Calculated properties

| Formula | Space group | Method | E_f [eV atom⁻¹] |
|---|---|---|---|
| Co9Hf2Sc | R-3m | r2SCAN | -0.19 |